Simulation summary

HSE predicts that P_In–Vac_In in zinc-blende InP (charge 0, spin 1/2, about Cs symmetry, nucleus: In with 4 P at 2.55 to 2.58 Å, 2.55 Å from the atom with the most spin, mean of 2 alike) (remark: a lower, rearranged state exists; the isotropic part lacks core polarization) has a principal ¹¹⁵In hyperfine coupling constant of smallest magnitude of -90.2 MHz, an intermediate-magnitude principal value of the ¹¹⁵In hyperfine tensor of -96.0 MHz and a principal ¹¹⁵In hyperfine coupling constant of largest magnitude of -102 MHz. HSE06-D3(BJ)//r2SCAN+rVV10 predicts that the etch step *AsH + HF(g) → F (on 1 Ga) + *AsH-H (HF splitting its H-F bond; once the site has reacted with 1 HF) on bare GaAs(110) (1.35 nm² cell) (remark: not checked against measurements) has an E_act (adsorbed reactants → TS) of 1.38 eV, a transition-state energy minus the sum of the isolated reactant energies of 0.54 eV and an energy barrier for the reverse reaction of 0.47 eV. LAK on r2SCAN geometries predicts that an O atom (bonded to 1 In and 2 Ga; 2.68 Å from the defect) at an O vacancy with one H 2.8 Å away (charge -1; as H on metal; the missing O was bonded to 2 In, 1 Ga and 1 Zn; the metals nearest to the vacant site are In at 1.5 Å, In at 2.1 Å, Zn at 2.2 Å, Ga at 2.2 Å and Ga at 3.4 Å) in amorphous indium gallium zinc oxide with an atomic ratio of In:Ga:Zn = 3:1:2 (remark: such values missed their lab check; a learned potential made the glass; metals trap two of the electrons, and in HSE06 such forms are almost never as stable as charge +1) has a ¹⁷O quadrupolar coupling constant C_Q of 4.92 MHz. PW6B95-D3(BJ)//ωB97X-D3(BJ) gives the gas-phase protolysis Ti(CH3)2Cp2 + CH3OH → Ti(CH3O)(CH3)2Cp + CpH (remark: the same calculation in ωB97M-V missed its lab check on transition metals' reaction enthalpies) a 298 K reaction enthalpy of 6.8 kJ/mol. TASK gives (V_O + H) near the interface of GaN(0001) with overlying Al2O3 (N-face (000-1) GaN/a-Al2O3 interface 2, 1.1 Å into the Al2O3) (remark: one site in one model; a metastable level in HSE06; the passivant doesn't stay bonded at the defect; includes a wider rearrangement of the stack; its depth differs with its charge; the same calculation in HSE06 missed its lab check) a 0/-1 CTL relative to the GaN VBM of 2.58 eV. PBE0-D3(BJ) on r2SCAN+rVV10 geometries gives the reaction Si-O + H2 → Si-H + H-O of one molecule with one Si-O bond in Si4O5N2 glass (lowest identified by screening such bonds) (remark: barely checked against measurements; a learned potential made the glass; probably about 0.2 eV too low, to judge by coupled cluster on molecules) a transition-state energy relative to the gas-phase molecule and pristine glass of 1.28 eV. GGA-PBEsol gives the band of the O-H stretch of OH bonded to Hf and Ti (one mode per cell) at the reacting site after the step Hf-O-H* + TiCl4 → Hf-O-TiCl3* + HCl (earlier: HfCl4 binds at O-H and loses Cl as HCl, then H2O replaces the grafted group's Cl with OH, releasing HCl (three times)) on hydroxylated (101) face of α-cristobalite SiO2 with 4.9 OH nm⁻² present as single silanols (1.6 nm² per periodic cell) (remark: not checked against measurements; the product may have lower forms; rough, from few k-points) a total in-plane IR intensity per cell (both components added) of 120 km/mol. r2SCAN+rVV10 predicts that a surface Br atom (bonded to In of the adsorbate; 3.0 Å above the adsorbate-free surface's top heavy atom) beside reacted InMe3 (split into C2H6BrIn (with Br from the slab, with no bond to the surface) and CH3 (on Si)) on silicon (100) surface in the 2×1 reconstruction with one bromine atom bonded to each dimer atom (adsorbate coverage of 0.85 per nm²) (remark: other products may be lower) has a Br–In bond length to the adsorbate of 2.54 Å. r2SCAN+rVV10 gives La/W-codoped Hf0.5Zr0.5O2 in the antipolar Pbca phase, 6.25 cation% La and 3.12 cation% W (σ = 0, single SQS configuration, Zr15Hf14La2WO64) an average Bader charge per La atom of 2.15 e, an average Bader charge per Hf atom of 2.73 e, an average Bader charge per Zr atom of 2.69 e, an average Bader charge per W atom of 3.14 e and an average Bader charge per O atom of -1.34 e. PBE0-D3(BJ) on r2SCAN+rVV10 geometries gives the reaction Si-N + H2S → Si-SH + H-N of one molecule with one Si-N bond in amorphous SiOCN with 11 at.% H (Si40O40N18C10H14 model) (one site chosen for a low-lying product: 1.75 Å bond, attacked Si with 2 O and 2 N neighbors, leaving N with 3 Si neighbors, angles to the bond 125° and 126°) (remark: not checked against measurements; the glass is a bond-switching model) a pre-reactive complex energy relative to the separated reactants (free molecule and empty glass) of -0.63 eV. B3LYP-D4/C-PCM gives intermediate, oxidation of Si-Si in SiHF2-SiH3 by H2SO5 (aq), cluster model of Si (3 further explicit waters, etchant at 1 mol/L, its parts already together, multistep oxidation; at this point: adduct) an internuclear distance of the scissile Si–Si bond to the leaving group of 2.365 Å, an interatomic distance between Si and O in the new bond of 1.934 Å and a ∠(new ligand–central atom–leaving group) of 82 deg. RPBE on r2SCAN geometries predicts that Be migration by the vacancy mechanism in RuSi in Pm-3m (on Ru's site, paired with a vacancy of Ru) (remark: not checked against measurements) has a binding energy of the solute–vacancy pair (positive values mean binding) of 0.10 eV. r2SCAN ΔSCF on HSE06 geometries gives an O atom (bonded to 2 Hf at 2.12 to 2.19 Å and 2 Zr at 2.14 to 2.29 Å; 2.4 Å from the defect's centre; 5.1 Å into the orthorhombic Hf0.5Zr0.5O2 from the interface) at an O vacancy (charge 0; 5.9 Å into the orthorhombic Hf0.5Zr0.5O2 from the interface) in a stack of orthorhombic Hf0.5Zr0.5O2(100) on amorphous SiO2 (remark: atoms' shifts narrowly missed their lab check; one small model of the interface; the alloy is an ordered stand-in) an O 1s binding-energy shift relative to the defect-free orthorhombic Hf0.5Zr0.5O2 mean line of 0.25 eV. r²SCAN gives a Zn atom (bonded to 4 O; 3.99 Å from the defect) at interstitial H (charge -1; as H on metal; nearest metals Zn at 1.6 Å, Ga at 1.8 Å, In at 3.1 Å, In at 3.3 Å and In at 3.3 Å) in amorphous indium gallium zinc oxide with an atomic ratio of In:Ga:Zn = 3:1:1 (remark: not checked against measurements; a learned potential made the glass; usually not the lowest form at this charge; without the cell's charged background, about 0.2 eV higher per unit of positive charge; with the core hole its sign may differ) an initial-state ΔBE(Zn 1s) vs. the Zn mean in the defect-free film of 0.44 eV and a Zn 1s BE shift (initial state only, same atom, defective minus pristine) of -0.09 eV. RPBE//rev-vdW-DF2 predicts that the reaction Cu(dmap)2* → Cu(CH3N(CH3)CH2CH(CH2)O)(dmap)* + H* on Al-terminated θ-CuAl2(001) precovered with 16.4 H per nm² (1.83 nm² cell, dmap: 1-dimethylamino-2-propoxide) (remark: the surface itself rearranges; a bond is so stretched that an adsorbate may be little more than its pieces; the layer rearranges into a higher form than its reference, and a lower one may exist; an adsorbed state may be short-lived; it may split as it lands; the barrier may be far too high, as the path may not begin at the reactant's lowest pose; may include a further rebuilding of the surface) has a forward barrier E_a,fwd, referenced to the adsorbed reactant of 3.30 eV. r²SCAN predicts that Sc_Hf–Si_Hf in hafnium zirconium oxide (HfZrO4) in Pc, #7 (polar orthorhombic polymorph, Hf/Zr ordered in alternate (001) layers, net charge -1, local symmetry C1) (remark: the structure may be metastable in r2SCAN) has an average Si–O bond length over 4 bonds to the defect Si of 1.672 Å and a total spin moment m_spin of 0 μ_B.